Calculated properties

* Li2Hg2Te3 (R-3m): optB86b-vdW volume 30.5 Å³/atom
* Mg3 N5 P1 Si1 (P21/c, No. 14): r2SCAN+rVV10 calculated density 3.13 g/cc, energy above the lowest-energy combination of other phases 30 meV/atom, energy of cohesion 5.02 eV per atom
* Co7 H1 (R-3m, No. 166): PBEsol E_form 0.00 eV per atom
* Hf2TiN2 (C2/m): r2SCAN+DMFT at 600 K with a fixed double counting, paramagnetic PM-state E_gap (DMFT) 0.0 eV, DMFT mass enhancement 1/Z 1.07, linear specific-heat coefficient γ (DMFT, per f.u.) 4.6 mJ/(mol K²), maximum DMFT instantaneous local moment √⟨m_z²⟩ 1.51 μB, largest persistent on-site moment along one axis in the paramagnetic DMFT solution 0.10 μB
* N2 O7 Pt1 (P-1, No. 2): r2SCAN+rVV10 calculated density 4.39 g/cc, energy above the lowest-energy combination of other phases 24 meV/atom, energy of cohesion 3.89 eV per atom
* Fe1 Mn2 O3 (Ibam, No. 72): HSE06 E_form -1.75 eV per atom
* Co4 Mn3 Pt1 (Amm2, No. 38): r2SCAN calculated density 9.84 g/cc, energy above the lowest-energy combination of other phases 163 meV/atom, energy of cohesion 4.42 eV per atom, electronic density of states at the Fermi level N(E_F) 0.52 per eV per atom
* Br4 In2 O1 Ti1 (P4mm, No. 99): r2SCAN+rVV10 E_form -1.39 eV per atom